Task: estimate the HSE06 hybrid DFT result for a neutral Cu vacancy defect in tetragonal LaCu2GaGe (I4mm, No. 107) (25 atoms per supercell).
Answer: electronic density of states near the Fermi level (within about 0.4 eV) 0.330 states/eV per atom

Q: What does HISS give for trigonal Ru2Ni5Ge2Si2 (P3m1, No. 156)?
A: The electronic density of states near the Fermi level (within about 0.4 eV) is 0.256 states/eV per atom.

Q: What does r2SCAN meta-GGA give for Al-site Ga (site 3 of 4) in trigonal Ti5Mo3Al4N4 (P3m1, No. 156) (25% Ga-doped)?
A: The lattice constant a is 2.984 Å, the length of lattice vector c is 26.95 Å, the average bond length at the dopant site (12 nearest neighbors) is 2.866 Å and the volumetric strain based on volume per atom is 0.096 %.

Q: What does HSE06 hybrid DFT give for the (100) face of triclinic Sc3AuO6 (P-1, No. 2) (6.4 Å thick film)?
A: The E_surf is 1.32 J/m^2.